Simulation summary

We ran DFT-r2SCAN on YSn3Sb4 (Pm-3m, No. 221) (remark: doubtful: the cell and its end members may not have kept one structure) and found that its excess enthalpy over a mechanical mixture of Fm-3m SnSb and Fm-3m YSb is 93.22 meV atom⁻¹. When Y3SnSb4 (Pm-3m) is calculated with DFT-PBEsol (remark: doubtful: the cell and its end members may not have kept one structure), the excess enthalpy over a mechanical mixture of Fm-3m SnSb and Fm-3m YSb is 75.77 meV atom⁻¹.